Computed values

LiPt in P-6m2
functional: r2SCAN
crystallographic density D_x: 12.34 g/cm³
ΔE vs. competing phases: -72 meV atom⁻¹
energy of cohesion: 4.27 eV/atom
total density of states (TDOS) at E_F: 0.28 per eV per atom

PdSeS in P212121
functional: DD-r²SCANH with spin-orbit coupling
difference between the lowest direct and fundamental band gaps (E_dir − E_g) in DD-r2SCANH: 0.72 eV